DFT results

Ag at the Σ5 (210)[001] symmetric tilt grain boundary in bcc W, substituting for W, 1.11 solute atoms per nm²; PBEsol+SOC + Landauer transport (remark: the same calculation in r2SCAN missed its lab check on pure metals' clean boundaries; may not be converged); ΔRA relative to the clean boundary 0.1 fΩ m²; area-specific resistance 1.69 fΩ m²; R̄ 57.2 %; Landauer conductance per unit area 0.3390 ×10¹⁵ S/m²
H segregated at the fcc Al Σ5 (310)[001] symmetric tilt GB, interstitial solute, 3.96×10¹⁴ atoms/cm²; PBEsol + Landauer transport (remark: the same calculation in r2SCAN missed its lab check on pure metals' clean boundaries; the solute changed the boundary's structure; may not be converged); ΔRA relative to the clean boundary 0.060 fΩ m²; area-specific resistance 0.378 fΩ m²; R̄ 36.4 %; Landauer conductance per unit area 0.9635 ×10¹⁵ S/m²
Mg at the Σ3 (112)[1-10] symmetric tilt grain boundary in fcc Ir, substituting for Ir, 1.38 solute atoms per nm²; PBEsol+SOC + Landauer transport (remark: the same calculation in r2SCAN missed its lab check on pure metals' clean boundaries; may not be converged); ΔRA relative to the clean boundary 0.12 fΩ m²; area-specific resistance 0.721 fΩ m²; R̄ 57.8 %; Landauer conductance per unit area 0.8018 ×10¹⁵ S/m²
Ru at the Σ3 (110) twist grain boundary in bcc Mo, substituting for Mo, 2.37 solute atoms per nm²; LAK + Landauer transport (remark: the same calculation in r2SCAN missed its lab check on pure metals' clean boundaries; may not be converged); ΔRA relative to the clean boundary 0.006 fΩ m²; area-specific resistance 0.798 fΩ m²; R̄ 47.0 %; Landauer conductance per unit area 0.5891 ×10¹⁵ S/m²